DFT results

Formula	Symmetry	System	Functional	Remark	Result
SrCaScVO6	I-4, No. 82	-	PBE+U	doubtful: it includes the strain energy of another functional's geometry	energy of mixing from Sr2ScVO6 and Ca2ScVO6 in the I4/m structure 4.626 meV/atom
Ga2AlAsSb2	Imm2, No. 44	-	PBE	doubtful: the gap is so narrow that the bands may be crossed or inverted	theoretical band gap 0.09 eV
Hf2Zr3TiN6	P3m1	-	PBEsol	-	density of states within about 0.4 eV of the Fermi level 0.334 states/eV per atom
NbWSe2Te2	P3m1, No. 156	I_{Te} defect (site 1 of 4), 1 out of 12	LDA	doubtful: the average over energy may be far from the value at the Fermi level itself, and can even change the other way	density of states within about 0.4 eV of the Fermi level 0.473 states/eV per atom
NiSbTe4	P2/m, No. 10	v_{Ni}^0 defect, 24 atoms per supercell	PBE	-	density of states within about 0.4 eV of the Fermi level 0.608 states/eV per atom
ordered TaAs0.5P0.5	Imm2, No. 44	-	SevenNet-l3i5 (machine-learned potential)	-	lowest optical phonon at the zone centre (negative if imaginary) 103.0 cm⁻¹
Ga6PAs2Sb3	Pm, No. 6	v_{Ga}^0 defect (site 4 of 6), 24 atoms per supercell	PBEsol	-	mean outward shift of the defect site's first shell of neighbours -0.149 Å; largest shift of a host atom 0.296 Å
HgZnSeTe(11-20) surface	P3m1, No. 156	4.3 Å thick film	HSE06+D3(BJ)	-	electron affinity 3.41 eV